Calculated properties

With revPBE, we obtain for a sheet of GeS (+2.4% biaxial strain in its plane) an electron band mass of 1.15 m₀.